Calculated properties

Q: What does RPBE give for Sc2S2Se in P-3m1 (remark: doubtful: it includes the strain energy of another functional's geometry)?
A: The formation energy from the elements is -1.4 eV/atom.

Task: estimate the r2SCAN meta-GGA result for BaSrTiNbO6 in F-43m.
Answer: formation energy from the elements -3.3 eV/atom

Task: estimate the PET-OMAD-S (machine-learned potential) result for In3AlPAs3 in Pm.
Answer: formation energy from the elements -0.3 eV/atom

Task: estimate the r2SCAN meta-GGA result for Au1 Ge2 Pb2 in Aea2, orthorhombic (remark: doubtful: it includes the strain energy of another functional's geometry).
Answer: formation energy from the elements 0.1 eV/atom

Task: estimate the DFT (PBE) result for Al1 C3 Ca1 Fe2 in P63/mmc, hexagonal.
Answer: formation energy from the elements 0.2 eV/atom

Task: estimate the DFT (PBE) result for Ge1 In1 Sb1 Se4 in I-4m2, tetragonal.
Answer: formation energy from the elements -0.2 eV/atom

Q: What does r²SCAN+rVV10 give for PtNi3Ge4 in Pm (remark: doubtful: it includes the strain energy of another functional's geometry)?
A: The formation energy from the elements is -0.3 eV/atom.

Task: estimate the RPBE result for Cd2GeSiO6 in R3 (remark: doubtful: it includes the strain energy of another functional's geometry).
Answer: formation energy from the elements -1.5 eV/atom

Q: What does DFT-LDA give for Zr3Ag3Cd2 in Pmm2 (remark: doubtful: it includes the strain energy of another functional's geometry)?
A: The formation energy from the elements is 0.0 eV/atom.

Task: estimate the PET-OMat-S (machine-learned potential) result for ordered MgSn0.25Ge0.25Si0.5N2 in P1, triclinic.
Answer: formation energy from the elements -0.9 eV/atom

Q: What does DFT (PBE) give for O6 Pt1 Sr2 Te1 in I4/m, tetragonal (remark: doubtful: it includes the strain energy of another functional's geometry)?
A: The formation energy from the elements is -1.6 eV/atom.

Task: estimate the SevenNet-0 (machine-learned potential) result for Ag5CuSn2 in Pm.
Answer: formation energy from the elements 0.0 eV/atom

Q: What does r2SCAN meta-GGA give for Al1 Ru1 Ta1 Ti1 in Pmmm, orthorhombic (remark: doubtful: it includes the strain energy of another functional's geometry)?
A: The formation energy from the elements is -0.4 eV/atom.

Q: What does MACE-MPA-0 (machine-learned potential) give for Co3 Ge4 Mo1 in R3, rhombohedral?
A: The formation energy from the elements is -0.1 eV/atom.

Q: What does DFT (PBE) give for Ge1 Mg1 N1 P1 in P3m1, trigonal?
A: The formation energy from the elements is -0.4 eV/atom.

Q: What does LAK give for Au3 Bi1 Cu3 Sn5 in P3m1, trigonal (remark: doubtful: it includes the strain energy of another functional's geometry)?
A: The formation energy from the elements is 0.1 eV/atom.

Q: What does DFT (PBEsol) give for NaGe3P3 in Pmc21 (remark: doubtful: it includes the strain energy of another functional's geometry)?
A: The formation energy from the elements is -0.2 eV/atom.

Task: estimate the PBE+D3(BJ) result for CuPb4Se4S4 in R3m (remark: doubtful: it includes the strain energy of another functional's geometry).
Answer: formation energy from the elements -0.1 eV/atom

Q: What does DFT (PBEsol) give for Al1 As3 In2 in P-3m1, trigonal?
A: The formation energy from the elements is -0.1 eV/atom.

Task: estimate the DFT (PBEsol) result for Mn1 Na5 O5 in C2/c, monoclinic (spins ferromagnetic).
Answer: formation energy from the elements -1.6 eV/atom

Q: What does rev-vdW-DF2 give for Br1 Cs1 Ge1 I2 in P4/mmm, tetragonal?
A: The formation energy from the elements is -1.2 eV/atom.

Q: What does LAK give for Pt1 S4 V1 in P2/m, monoclinic (remark: doubtful: it includes the strain energy of another functional's geometry)?
A: The formation energy from the elements is -0.7 eV/atom.

Q: What does DFT (PBE) give for Nb1 O6 Zr2 in P-3m1, trigonal?
A: The formation energy from the elements is -3.0 eV/atom.

Task: estimate the rVV10 result for Cd1 Ge2 Hf1 O5 in P3m1, trigonal.
Answer: formation energy from the elements -1.7 eV/atom